Calculated properties

rutile TiO2 ((101) film strained 25% of the way to the lattice of RuO2, space group P21/c, the ideal rutile cell's axes, single domain at 0 K and fixed strain) was studied in PBEsol (remark: the same calculation in r2SCAN+rVV10 missed its lab check; its symmetry isn't settled; undoped rutile TiO2 comes out much too soft), where its relative permittivity normal to the film between −1 and +1 MV/cm equals 352, its out-of-plane induced polarization at 1 MV/cm equals 31.08 μC/cm² and its volumetric energy storage density (ESD) at 1 MV/cm applied across the film thickness equals 10.80 J/cm³. Within rev-vdW-DF2, the reaction CH2N* → CH2* + N* on Si-terminated HfSi(210) (axes b < c < a) (remark: this method missed its lab check) is found to have an activation energy from the adsorbed reactant of 1.64 eV. Within LDA, wurtzite GaN with B on 8.33% of the cation sites ((0001) film at -3% biaxial strain, one quasi-random Ga44B4N48 cell, uniform polarization reversal through the layered hexagonal structure) (remark: not checked against measurements) is found to have an activation barrier for ferroelectric switching of 582.1 meV per formula unit and an energy of the switched state relative to the initial state, with the dopant sites unchanged of -0.1 meV per formula unit. The reaction O-Hf(NEtMe)3* + HCOOH → O-Hf(NEtMe)2(O2CH)* + HNEtMe (co-reactant's ligand exchange; following O-H* + Hf(NEtMe)4 → O-Hf(NEtMe)3* + HNEtMe; the grafted Hf is bonded to one O and one OH of the surface) on α-cristobalite SiO2(101) with 4.9 single Si-OH groups per nm² (surface supercell of 1.63 nm²) was studied in ωB97M-V//r²SCAN+rVV10 (remark: not checked against measurements; other bonds change too), where its reaction energy from separated reactants to separated products equals -2.01 eV and its energy change from separated reactants to products still adsorbed on the surface equals -1.80 eV. Within PBE0-D3(BJ), gaseous MoH4 is found to have an energy of the BS singlet above the triplet of 46.7 kJ mol⁻¹. Within PBEsol ΔSCF on r²SCAN+rVV10 geometries, a Ti atom (in Cl3Ti; bonded to 3 Cl, and to 3 Si and 4 Ni of the surface) of reacted TiCl4 (split into Cl3Ti (on Ni and Si) and Cl (on Si)) on clean (010) face of orthorhombic NiSi (Pnma, shortest axis b) (adsorbed at a surface density of 0.89 × 10¹⁴ per cm²) (remark: its lab check passed, but had no case like this; the thin slab distorts; the surface is metastable, as it has a lower form; its calibration, in a metal, may not carry over; other products may be lower; less sure for a transition metal in a compound) is found to have a Ti 2p3/2 binding energy (referenced to the Fermi level, calibrated to one measured line) of 454.50 eV. An In atom (with a share of the trapped electrons; neighbours O at 2.11, 2.16 and 2.19 Å; nearest metal In at 2.77 Å; 4.14 Å from the defect) at interstitial H (charge -1; as a hydroxyl; nearest metals In at 2.4 Å, In at 2.5 Å, In at 2.6 Å, Ga at 2.9 Å and In at 2.9 Å) in amorphous oxide of In and Ga in the atomic ratio 3:1 was studied in LAK ΔSCF on r²SCAN geometries (remark: not checked against measurements; a learned potential made the glass; it may ionize in a larger cell; metals trap two of the electrons, and in HSE06 such forms are almost never as stable as charge +1; without the cell's charged background, about 0.2 eV higher per unit of positive charge), where its In 3d BE shift vs. mean In BE of the defect-free film equals -0.58 eV. The reaction O-H* + AlMe2(OiPr) → O-AlMe(OiPr)* + CH4 (first ligand exchange) on hydroxylated hexagonal La2O3(0001), with 10.0 OH per nm² (1.20 nm² cell) was studied in r²SCAN+rVV10 (remark: not checked against measurements), where its precursor-state adsorption energy before reaction (negative = bound) equals -2.96 eV, its reaction energy from separated reactants to separated products equals -3.65 eV, its ΔE_rxn from the separated reactants to the separated products, at the most favourable site found equals -3.84 eV, its energy change from separated reactants to products still adsorbed on the surface equals -3.89 eV and its product desorption energy equals 0.24 eV. Within HSE06-D3(BJ)//r²SCAN+rVV10, the reaction SiH3CH3(g) → SiH3* + CH3* (dissociative adsorption) at two neighbouring rebonded atoms at a step's foot (bare Si and bare Si) on otherwise H-saturated Si(001)(2×1) containing rebonded SB steps (surface supercell of 4.73 nm²) (remark: not checked against measurements) is found to have a precursor-state adsorption energy before reaction (negative = bound) of -0.44 eV and an energy change on going from the separated reactants to the product of -2.67 eV. Within r²SCAN, an O atom (bonded to 1 In and 2 Zn; 3.48 Å from the defect) at interstitial H (charge +1; as a hydroxyl; nearest metals In at 2.6 Å, In at 2.6 Å, In at 3.0 Å, Ga at 3.0 Å and Zn at 3.3 Å) in underdense amorphous InGaZnO4 of density 4.75 g/cm³ (remark: not checked against measurements; a learned potential made the glass; without the cell's charged background, about 0.2 eV higher per unit of positive charge; with the core hole its sign may differ) is found to have an initial-state O 1s core-level binding energy shift relative to the O average in the defect-free film of -0.53 eV and an O 1s binding energy shift in the initial-state approximation, relative to the same atom without the defect of 0.22 eV. Within transition-state theory on RPBE with r²SCAN+rVV10's prefactor, a single Cu adatom on Ir-substituted Ru(0001) (Ir in 1/4 of the top layer) (remark: not checked against measurements; the added element's arrangement is assumed) is found to have a Γ_hop per path in the easiest direction at 25 °C of 1e+10 s⁻¹, a Γ_hop per path in the easiest direction at 100 °C of 2.9e+10 s⁻¹ and a Γ_hop per path in the easiest direction at 250 °C of 9.9e+10 s⁻¹. the aqueous equilibrium [Co(H2O)6]²⁺ + C2H4NO2⁻ ⇌ [Co(C2H4NO2)(H2O)4]⁺ + 2 H2O (ligand, in any protonation state: acetohydroxamate) was studied in PBE0-D3(BJ)/SMD//B3LYP-D4 with no outer waters (remark: the same calculation in ωB97M-V/SMD missed its lab check; the method's mean absolute error on like measurements is 8.8 log units), where its log10 of the stability constant at 25 °C equals 16.0.